r²SCAN+rVV10 predicts that the band of the C-C stretch of CH3 bonded to C (mixed with the rock of CH3 bonded to C; skeletal bend at C bonded to three C and O; the higher in wavenumber of 2 such; 2 modes per cell) at the reacting site after the step O-HfCl3* + tBuOH → O-HfCl2(OtBu)* + HCl (earlier: HfCl4 binds at O-H and loses Cl as HCl) on (101) surface of α-cristobalite SiO<sub>2</sub> with 4.9 Q³ silanols/nm² (1.6 nm² per periodic cell) (remark: such values missed their lab check in r2SCAN+rVV10; the product may have lower forms) has an ω<sub>harm</sub> (intensity-weighted mean) of 1263 cm⁻¹.